According to B2GP-PLYP-D3(BJ)//ωB97X-D3(BJ), the reaction Pt(OAc)(g) + e⁻ → Pt⁻(g) + OAc(g) (remark: not checked against measurements) has a thermochemical threshold energy at 0 K of 0.95 eV.

According to ωB97M-V//ωB97X-D3(BJ), the gas-phase dissociative ionization e⁻ + AsHEt → AsEt + H⁺ + 2 e⁻ (remark: not checked against measurements) has a thermochemical threshold energy at 0 K of 16.37 eV.

According to r2SCAN-D4//ωB97X-D3(BJ), the gas-phase dissociative ionization e⁻ + SiCl3(acac) → SiCl2(acac)⁺ + Cl + 2 e⁻ (acac: acetylacetonato) (remark: not checked against measurements) has a thermochemical threshold energy at 0 K of 8.93 eV.

According to PBE0-D3(BJ)//ωB97X-D3(BJ), the gas-phase electron-impact dissociative ionization e + SiF2(NiPr2) → SiF2⁺ + NiPr2 + 2e (remark: not checked against measurements) has a thermochemical threshold energy at 0 K of 12.69 eV.

At the r2SCAN-D4//ωB97X-D3(BJ) level, the gas-phase dissociative ionization e⁻ + C2F3Cl → CFClCF⁺ + F + 2 e⁻ (parent molecule: chlorotrifluoroethylene) (remark: a ground state's spin is unsure) shows a thermochemical threshold energy at 0 K of 14.72 eV.

According to B2GP-PLYP-D3(BJ)//ωB97X-D3(BJ), the gas-phase dissociative ionization e⁻ + CrO2HEt → CrO2H + C2H5⁺ + 2 e⁻ (remark: not checked against measurements; the double hybrid and the other functionals disagree; spin-contaminated) has a thermochemical threshold energy at 0 K of 12.96 eV.

According to r2SCAN-D4//ωB97X-D3(BJ), dissociative ionization of gas-phase S2F2 by electron impact to give SSF⁺ + F + 2e⁻ (parent molecule: disulfur difluoride) (remark: not checked against measurements) has a thermochemical threshold energy at 0 K of 12.49 eV.

At the r2SCAN-D4//ωB97X-D3(BJ) level, the electron-attachment-induced fragmentation of vapor-phase SiFBr2I into SiFBrI⁻ and neutral Br (remark: not checked against measurements) shows a thermochemical threshold energy at 0 K of 0.93 eV.